Computed values

wurtzite aluminum nitride, Cr_{Al} center, +1 charge state with 2 unpaired e⁻ by PBEsol → distance from Cr to N (the 3 nearest N) 1.86 Å, stretching force constant between Cr and N (the 3 nearest N) 11.2 eV/Å², distance from Cr to N (the 4th nearest N) 1.88 Å, stretching force constant between Cr and N (the 4th nearest N) 9.5 eV/Å²